First-principles data

| Crystal | Symmetry | Functional | Cell volume per atom [Å³ per atom] |
|---|---|---|---|
| InBPSb | R3m | r²SCAN | 21.9 |